Calculated properties

ScAuZn (Immm); DFT (r2SCAN); ΔH_f -0.6 eV/atom
C₂₈H₃₈Br₂Cu₂N₂P₂PtS₂ (P1̄); r2SCAN+rVV10; ΔH_f -0.1 eV/atom
KCe₂AgSe₄ (Cmcm); r2SCAN+rVV10; ΔH_f -1.7 eV/atom
CuAuGa₂Te₄ (I4̄); r2SCAN+rVV10; ΔH_f -0.3 eV/atom
C6H16Br4CuN2 (P-1); r2SCAN+rVV10; ΔH_f -0.3 eV/atom
Mn₉Fe₄Ga₁₁ (Cmmm); DFT (r2SCAN); ΔH_f -0.1 eV/atom
NbZnGa₂ (P4/mmm); DFT (r2SCAN); ΔH_f -0.2 eV/atom
Ti₃Cu₂Ga (P4/mmm); DFT (r2SCAN); ΔH_f -0.2 eV/atom